Calculated properties

| Compound | Space group | System | Theory | Result | experiment |
|---|---|---|---|---|---|
| VRu8Si7 | Pm-3m | - | r²SCAN | shear modulus 112 GPa; Young's modulus 296 GPa | - |
| Ni3Cu2 | C2/m | - | r²SCAN | shear modulus 83 GPa; Young's modulus 218 GPa | - |
| BeSiP2 | I-42d | compare: mixture | RPBE | volume in RPBE 17.19 Å³ per atom; formation energy in RPBE -0.378 eV per atom | - |
| Sr7In | Cmcm | - | r²SCAN | largest atomic moment 0.15 μB; magnetisation 0.05 T; size of the spin polarisation at Fermi level 16 % | - |
| CaMg4O5 | C2/m | Cu interstitial (Cu_{i}) | r2SCAN, against HSE06's band edges | defect's donor level, below the conduction-band bottom 0.52 eV; defect's acceptor level, above the valence-band top 5.72 eV; defect's deepest level, from the nearer band edge 1.13 eV | - |
| LiBi4S7 | P1 | - | r2SCAN+rVV10 | shear modulus 15 GPa; Young's modulus 39 GPa | - |
| CuSc7O12 | R3 | - | r²SCAN | bulk modulus 185 GPa | - |
| YTa3O9 | Pmc2_1 | - | HSE | calculated band gap 4.70 eV | - |
| chalcopyrite zinc germanium phosphide (100) | - | - | r²SCAN | surface energy 0.98 J/m² | - |
| Li6Ag3Ta15O44 | R-3 | - | r²SCAN | volume 12.0 Å³ per atom | - |
| Th4PdAu | I422 | - | r²SCAN | bulk modulus 86 GPa | - |
| Zr3C2Bi3 | C2/m | - | r²SCAN | largest atomic moment 0.32 μB; magnetisation 0.00 T; size of the spin polarisation at Fermi level 0.00 %; lead of parallel spins over the best other order -21 meV per magnetic atom | - |
| diyttrium carbide electride | - | - | r2SCAN+rVV10 | bulk modulus 66 GPa | - |
| YMnFeSi2 | I-4m2 | - | r²SCAN | volume 15.9 Å³ per atom | - |
| K4SnF3 | I-43m | - | r²SCAN | shear modulus 12 GPa; Young's modulus 32 GPa | - |
| ScMoO4 | Pbcn | - | r2SCAN+U | magnetic moment 0.00 μB per atom | - |
| Gd2Pd2O7 pyrochlore | - | - | r²SCAN | formation energy -2.08 eV per atom | - |
| cadmium orthosilicate | R-3 | - | HSE | volume 15.4 Å³ per atom | - |
| RbKY2Ti2Sn2O12 | P2_1 | - | r2SCAN+rVV10 | formation energy -2.92 eV per atom | - |
| NaLaSi4 | P-3m1 | face: (0 0 1) | r²SCAN | share of the equilibrium shape on {0001} 21 % | - |
| Si3As4O12 | I-43d | - | r²SCAN | magnetic moment 0.00 μB per atom | - |
| Ti2CuZnSi2 | Pmn2_1 | - | r²SCAN | formation energy -0.50 eV per atom | - |
| Ba3HfNb4O15 (110) | P4bm | - | r²SCAN | surface energy 1.03 J/m² | - |
| β-lithium gallate | - | - | r2SCAN+rVV10 | density 4.25 g/cm³; cohesive energy 4.84 eV/atom | density 4.175 g/cm³ (orthorhombic) |